Calculated properties

At the rigid-ion Morse (force field) level, Zn4SnSiO8 [P3m1, No. 156] (remark: without LO-TO splitting) shows a highest phonon wavenumber at q = 0 (without LO–TO splitting) of 901 1/cm. According to PET-MAD-S 1.6 (machine-learned potential), AlB3N2P2 [Pmm2, No. 25] (remark: without LO-TO splitting) has a highest phonon wavenumber at q = 0 (without LO–TO splitting) of 1301 1/cm. According to MACE-MPA-0 (machine-learned potential), Mn14FeCo [P4/mmm, No. 123] (remark: without LO-TO splitting) has a highest phonon wavenumber at q = 0 (without LO–TO splitting) of 199 1/cm. According to MACE-MPA-0 (machine-learned potential), HfNb3O8 [R-3m, No. 166] (remark: without LO-TO splitting) has a highest phonon wavenumber at q = 0 (without LO–TO splitting) of 541 1/cm. At the PBEsol level, Hf3Sn [Pm-3n, No. 223] (remark: without LO-TO splitting) shows a highest phonon wavenumber at q = 0 (without LO–TO splitting) of 208 1/cm. According to PET-OMAD-S (machine-learned potential), Hf5TaC6 [C2/m] (remark: without LO-TO splitting) has a highest phonon wavenumber at q = 0 (without LO–TO splitting) of 689 1/cm. According to r2SCAN, Ac2NOCl [P3m1, No. 156] (remark: without LO-TO splitting) has a highest phonon wavenumber at q = 0 (without LO–TO splitting) of 490 1/cm. At the MACE-MPA-0 (machine-learned potential) level, VMnFeMg [F-43m, No. 216] (remark: without LO-TO splitting) shows a highest phonon wavenumber at q = 0 (without LO–TO splitting) of 330 1/cm. At the MACE-MPA-0 (machine-learned potential) level, Mo2RhNi [P4/mmm, No. 123] (remark: without LO-TO splitting) shows a highest phonon wavenumber at q = 0 (without LO–TO splitting) of 193 1/cm. At the PBEsol level, HfAuSi2 [P4/nmm, No. 129] (remark: without LO-TO splitting) shows a highest phonon wavenumber at q = 0 (without LO–TO splitting) of 301 1/cm. According to PET-OMat-S (machine-learned potential), Cr5Co [Cmmm, No. 65] (remark: without LO-TO splitting) has a highest phonon wavenumber at q = 0 (without LO–TO splitting) of 309 1/cm. According to SevenNet-l3i5 (machine-learned potential), Ti3Ga5 [Pmmm, No. 47] (remark: without LO-TO splitting) has a highest phonon wavenumber at q = 0 (without LO–TO splitting) of 274 1/cm.